O(2×1)/Mo(110) with threefold-hollow adsorption at θ_O = 0.5, C atom (in C13H17HfO; bonded to 3 H and O) of reacted Hf(MeCp)2Me(OMe) (split into C13H17HfO (on Mo and O) and CH3 (on Mo)), surface coverage 0.55 nm⁻²; r2SCAN ΔSCF on r2SCAN+rVV10 geometries (remark: not checked against measurements; other products may be lower); core-level C 1s binding-energy shift (relative to C bonded to 3 H and O in gaseous Hf(MeCp)2Me(OMe), after adding the adsorbate-free surface's work function): -0.46 eV; initial-state part of the C 1s shift (relative to C bonded to 3 H and O in gaseous Hf(MeCp)2Me(OMe), after adding the adsorbate-free surface's work function): 1.53 eV; final-state (screening) part of the C 1s shift (relative to C bonded to 3 H and O in gaseous Hf(MeCp)2Me(OMe), after adding the adsorbate-free surface's work function): -1.99 eV
distorted, bare (100) slab of cubic TaN, C atom (bonded to 2 O and C, and to Ta of the surface) of intact adsorbed CF3COOH, surface coverage 0.65 nm⁻²; r2SCAN ΔSCF on r2SCAN+rVV10 geometries (remark: not checked against measurements; the thin slab distorts; the surface is metastable, as it has a lower form; the slab is probably too thin, so it may be 0.4 eV off); vacuum-referenced C 1s binding-energy shift (work function of the adsorbate-free surface added) vs. gas-phase CF₃COOH (C bonded to 2 O and C): -6.21 eV; C 1s BE shift due to initial-state effects (reference: C attached to 2 O and one other C in an isolated CF₃COOH molecule, after addition of the work function of the surface without adsorbate): -2.64 eV; core-hole relaxation part of the work-function-corrected ΔEB(C 1s) w.r.t. C attached to 2 O and C in gas-phase CF₃COOH (adsorbate-free surface's φ added): -3.57 eV
amine-functionalized monoclinic HfO₂(001) bearing 3.8 bridging NH₂ and 3.8 bridging OH groups per square nanometer, C atom (bonded to O and 2 C; one of 2 alike) of intact adsorbed acetylacetone (enol), surface coverage 0.95 nm⁻²; HSE06 ΔSCF on r2SCAN+rVV10 geometries (remark: not checked against measurements; the surface is metastable, as it has a lower form; at best metastable, as a reacted form is lower; less sure, as electrons probably drifted into a level that the hole pulls down); ΔEB C 1s vs. gas-phase Hacac C bonded to O and 2 C (C–O 1.25 Å, C–C 1.43–1.50 Å): -0.53 eV
silanol-terminated SiO₂ (α-cristobalite, (101) face) with 4.9 single ≡Si–OH sites per nm², C atom (in C6H17N3Zr; bonded to 2 H and N) of the adsorbed product of the step O-Zr(NMe2)3* + H → O-Zr(NMe2)2(NMeCH2)* + H2 (earlier: Zr(NMe2)4 binds at O-H and loses NMe2 as HNMe2), surface coverage 0.61 nm⁻²; PBEsol ΔSCF on r2SCAN+rVV10 geometries (remark: not checked against measurements; the product may have lower forms; about the mean of a spin-split line); ΔBE C 1s vs. isolated Zr(NMe2)4 molecule (C bonded to 3 H and N, 8-atom average): -1.27 eV
bare (111)-oriented rhodium surface, C atom (bonded to 3 H and C; one of 2 alike) of intact adsorbed Ru(EtCp)2, surface coverage 1.01 nm⁻²; r2SCAN ΔSCF on r2SCAN+rVV10 geometries (remark: not checked against measurements; partly dissociated, with a bond stretched by over 18%); core-level C 1s binding-energy shift (relative to C bonded to 3 H and C in gaseous Ru(EtCp)2, after adding the adsorbate-free surface's work function): -0.25 eV; initial-state part of the C 1s shift (relative to C bonded to 3 H and C in gaseous Ru(EtCp)2, after adding the adsorbate-free surface's work function): 1.52 eV; final-state (screening) part of the C 1s shift (relative to C bonded to 3 H and C in gaseous Ru(EtCp)2, after adding the adsorbate-free surface's work function): -1.77 eV
bare Pt(111), C atom (in CH3; bonded to 3 H, and to Pt of the surface; one of 2 alike) of reacted GaMe3 (split into CH3Ga (on Pt) and 2 × CH3 (on Pt)), coverage 0.94 per nm²; PBEsol ΔSCF on r2SCAN+rVV10 geometries (remark: not checked against measurements; other products may be lower); work-function-corrected C 1s BE shift (adsorbate-free surface Φ added) relative to C coordinated to 3 H and one Ga in trimethylgallium (TMG) vapor: -0.81 eV
hydrogen-passivated Si₀.₅Ge₀.₅(100)-2×1 surface (one H on each dimer atom), C atom (in C4H10AlO; bonded to 3 H and Al) of the adsorbed product of the step Si-H* + AlMe2(OiPr) → Si-AlMe(OiPr)* + CH4, surface coverage 0.82 nm⁻²; r2SCAN ΔSCF on r2SCAN+rVV10 geometries (remark: not checked against measurements; one random arrangement of the alloy; the product may have lower forms); chemical shift of the carbon 1s binding energy relative to carbon bound to 3 H and Al in dimethylaluminium isopropoxide vapour: -1.27 eV; initial-state part of the C 1s shift (relative to C bonded to 3 H and Al in gaseous AlMe2(OiPr)): 0.37 eV; screening contribution to the C 1s CLS vs. C bonded to 3 H and Al in gas-phase dimethylaluminum isopropoxide: -1.64 eV
hydroxylated monoclinic ZrO₂ (1̄11) facet with 4.5 μ-OH groups per nm², C atom (in C7H12NZr; bonded to H, 2 C and Zr; one of 5 alike) of the adsorbed product of the step O-Zr(C5H5)(NMe2)2* → O-ZrH(C5H5)(NMe2)* + MeN=CH2 (earlier: ZrCp(NMe2)3 binds at O-H and loses NMe2 as HNMe2), surface coverage 0.75 nm⁻²; PBEsol ΔSCF on r2SCAN+rVV10 geometries (remark: not checked against measurements; the product may have lower forms); core-level C 1s binding-energy shift relative to C bonded to H, 2 C and Zr in gaseous ZrCp(NMe2)3: -0.57 eV